| compound | space group | functional | result |
|---|---|---|---|
| Co5Al | Cmmm | r2SCAN meta-GGA | on-site magnetic moment m_Al -0.06 μ_B |
| Zn2Cu4La | I4/mmm | r2SCAN meta-GGA | ε′(633 nm) -8.4; Im(ε) at 633 nm 21 |
| Pt2GdSi | Pnma | r2SCAN meta-GGA | Gd 5d orbital occupancy per atom 2.2; DOS-weighted average of E − EF over occupied Gd 5d states -3.35 eV; Gd 4f orbital occupancy per atom 7.1; DOS-weighted average of E − EF over occupied Gd 4f states -5.21 eV; Pt 5d orbital occupancy per atom 9.0; DOS-weighted average of E − EF over occupied Pt 5d states -3.89 eV |
| Ir4La2SbAs3 | P-4m2 | r2SCAN meta-GGA | Fermi-level DOS including spin-orbit effects 0.53 per eV per atom |
| VRhCa2O6 | P21/c | r2SCAN meta-GGA | mean Bader basin volume V_Bader of Ca 11.0 Å³; mean Bader basin volume V_Bader of Rh 11.2 Å³; mean Bader basin volume V_Bader of V 6.2 Å³; mean Bader basin volume V_Bader of O 11.6 Å³ |
| CaAg2C2O6 | R-3 | r2SCAN meta-GGA | ab-plane effective electron mass 0.46 mₑ; effective electron mass in the c direction 1.4 mₑ |
| Zn2Ag4MgSr | R-3m | r2SCAN meta-GGA | resistivity–mean free path product along the worst axis 19.1 ×10⁻¹⁶ Ω m² |
| Fe3Mn2 | C2/c | r2SCAN meta-GGA | average volume per atom 13.3 Å³ per atom |
| Be9NbTa2 | R-3m | r2SCAN meta-GGA | Ta 5d orbital occupancy per atom 3.8; DOS-weighted average of E − EF over occupied Ta 5d states -1.88 eV; Nb 4d orbital occupancy per atom 4.1; DOS-weighted average of E − EF over occupied Nb 4d states -1.95 eV |
| InIr4La8 | C2/m | r2SCAN meta-GGA | mean Bader basin volume V_Bader of La 27.8 Å³; mean Bader basin volume V_Bader of Ir 33.1 Å³; mean Bader basin volume V_Bader of In 48.8 Å³ |
| Cu2YP2 | P-3m1 | r2SCAN meta-GGA | interband part of Im ε(ω) at a photon energy of 0.5 eV 19; interband part of Im ε(ω) at a photon energy of 0.75 eV 9.4; interband part of Im ε(ω) at a photon energy of 1 eV 5.6; interband part of Im ε(ω) at a photon energy of 1.25 eV 5.4; interband part of Im ε(ω) at a photon energy of 1.5 eV 7.0; interband part of Im ε(ω) at a photon energy of 2 eV 6.4 |
| Co4TaMg | F-43m | r2SCAN meta-GGA | minimum Co–Co interatomic distance 2.37 Å; distance between the nearest magnesium and cobalt atoms 2.79 Å; distance between the nearest tantalum and cobalt atoms 2.79 Å |